Calculated properties

## Cr1 Fe1 P2 (P6_3/mmc)
r2SCAN results
formation energy: -0.36 eV per atom

## Cd1 Pt2 Sr2 (Immm)
r2SCAN results
formation energy: -0.82 eV per atom

## Ga2 S1 Se1 (R3m)
rev-vdW-DF2 results
formation energy: -0.61 eV per atom

## LiBiF4 (I41/a)
r2SCAN+rVV10 results
formation energy: -2.84 eV per atom

## Na3 O2 P1 S2 (Fmm2)
r2SCAN results
formation energy: -1.69 eV per atom

## Rh6AgGe4 (P-6m2)
r2SCAN results
formation energy: -0.43 eV per atom

## Al1 Dy1 Ni1 (P-62m)
r2SCAN results
formation energy: -0.62 eV per atom

## RePt (Pmma)
PBE results
formation energy: -0.06 eV per atom

## Bi2 O12 S3 (R-3)
r2SCAN results
formation energy: -1.44 eV per atom
experiment: Bi2 O12 S3 (phase not stated): formation enthalpy = -2544.3 kJ/mol (298 K)

## Hf8 P9 Se7 (P4mm)
r2SCAN+rVV10 results
formation energy: -1.18 eV per atom

## B2AsP (I-42d)
r2SCAN+rVV10 results
formation energy: -0.30 eV per atom

## As2 H3 Sr2 Ti2 (I4/mmm)
r2SCAN+rVV10 results
formation energy: -0.97 eV per atom